We ran LDA on RbInAsH (P63mc, No. 186) and found that its electron effective mass m* is 0.08 mₑ.

When Na2Li2MgZnTe4 (Cm, No. 8) (+2.4% uniaxial strain parallel to [010]) is calculated with HSE06, the electron effective mass m* is 0.19 mₑ.

We ran BEEF-vdW on C34H44 (P-1, No. 2) and found that its electron effective mass m* is 5.40 mₑ.

When Mg3WN4 (C2/m) (-0.5% biaxial strain in the (001) plane) is calculated with HSE06, the electron effective mass m* is 1.17 mₑ.

When Na3BrI2 (Imm2, No. 44) (at the lattice parameters of Ag3BrI2) is calculated with PBEsol, the electron effective mass m* is 0.32 mₑ.

We ran r²SCAN+D3(BJ) on γ-nitrogen (N) (at p = 1 GPa) and found that its electron effective mass m* is 1.11 mₑ.

When Zn2NiO3 (P-3m1) is calculated with TASK, the electron effective mass m* is 0.28 mₑ.

When Rb2LiAuH6 (I4/mmm, No. 139) (-0.5% uniaxial strain parallel to [100]) is calculated with TASK (remark: doubtful), the electron effective mass m* is 1.33 mₑ.

We ran v2-sregTM on Sr2Y2O5 (P4/mmm, No. 123) and found that its electron effective mass m* is 0.39 mₑ.

When Fr3HF2 (P-3m1) is calculated with HLE17, the electron effective mass m* is 0.47 mₑ.

We ran r²SCAN+D3(BJ) on Cs2AgBiBr6 (Fm-3m, No. 225) (at p = 4.5 GPa) and found that its electron effective mass m* is 0.29 mₑ.

When C6H6GaIO2 (P-1, No. 2) is calculated with vdW-DF2 (remark: doubtful), the electron effective mass m* is 2.99 mₑ.

When C6H6F8O6 (C2/c) (at 2 GPa) is calculated with r²SCAN+D3(BJ), the electron effective mass m* is 2.90 mₑ.

When Ca3PSb (Pmmn) is calculated with PBEsol, the electron effective mass m* is 0.40 mₑ.

When In2Al5P5Sb2 (R3m, No. 160) is calculated with r²SCAN, the electron effective mass m* is 0.39 mₑ.

We ran r²SCAN on YBO2Se (Cmc21, No. 36) (+2.4% uniaxial strain parallel to [010]) and found that its electron effective mass m* is 2.21 mₑ.

When cubic SrSnO3 (ε_biax = +1.5% in the (111) plane) is calculated with AM05, the electron effective mass m* is 0.18 mₑ.

We ran HSE06 on GeBr2 (P63mc, No. 186) and found that its electron effective mass m* is 0.37 mₑ.

When C2H6N10O2 (P-1, No. 2) (ε_biax = +2% in the (001) plane) is calculated with TASK (remark: doubtful), the electron effective mass m* is 6.07 mₑ.

When NaCP (Cm, No. 8) (at p = 0.5 GPa) is calculated with WC, the electron effective mass m* is 0.61 mₑ.

When AgAuPbO2 (C2/c, No. 15) is calculated with r²SCAN, the electron effective mass m* is 0.44 mₑ.

When BaAl2TiO6 (P4/mmm, No. 123) (at the lattice parameters of BaAl2HfO6) is calculated with PBEsol, the electron effective mass m* is 0.93 mₑ.

We ran HSE06 on ordered MgTe0.2Se0.8 (Immm, No. 71) (biaxially strained by +2% in the (100) plane, cell otherwise fixed) (remark: doubtful) and found that its electron effective mass m* is 0.28 mₑ.

We ran HSE06 on ZnAl2O4 spinel (Fd-3m) and found that its electron effective mass m* is 0.37 mₑ.

When Sr2MgH6 (P-3m1) (+2% uniaxial strain along [11-20], other dimensions held) is calculated with PBEsol (remark: doubtful), the electron effective mass m* is 0.40 mₑ.

We ran HSE06 on BaSrTl4O4 (P2/m, No. 10) and found that its electron effective mass m* is 0.32 mₑ.

When hexagonal diamond Si (+0.75% shear deformation between [11-20] and [0001]) is calculated with PBEsol (remark: doubtful: the gap is so narrow that the bands may be inverted), the electron effective mass m* is 0.27 mₑ. When unstrained Si (phase not stated) is measured, the electron mass is 0.19 m_e (light electrons (smaller of two masses)).

We ran LDA on BaRhO6I (P312, No. 149) (at p = 5 GPa) and found that its electron effective mass m* is 1.15 mₑ.

We ran PBEsol on In2AlN3 (P3m1, No. 156) (+1% uniaxial strain parallel to [0001]) (remark: doubtful: the gap is so narrow that the bands may be inverted) and found that its electron effective mass m* is 0.06 mₑ.

We ran LDA on C4Cl4S3 (P-1, No. 2) (at p = 2 GPa) and found that its electron effective mass m* is 0.97 mₑ.

When Ba3Sc4O9 (R3, No. 146) (at the lattice parameters of Sr3Sc4O9) is calculated with PBEsol (remark: doubtful), the electron effective mass m* is 0.69 mₑ.

We ran TASK on CBrAs (R3m, No. 160) (biaxially strained by -1.5% in the (0001) plane, cell otherwise fixed) (remark: doubtful) and found that its electron effective mass m* is 2.89 mₑ.